Calculations on monoclinic P21/c Hf$_{0.5}$Zr$_{0.5}$O$_{2}$ with 6.25% cation-site Ba doping and 3.12% of O sites vacant for charge compensation (coherent with the (111) plane of the polar phase at 0% biaxial strain, in its own most stable orientation, one SQS supercell (Hf$_{15}$Zr$_{15}$Ba$_{2}$O$_{62}$)) with r2SCAN+rVV10 yield an effective coordination of Ba atoms of 6.0, a mean Ba bond length of 2.566 angstrom, an effective coordination of Hf atoms of 6.1, a mean Hf bond length of 2.111 angstrom, an effective coordination of Zr atoms of 6.1 and a mean Zr bond length of 2.130 angstrom.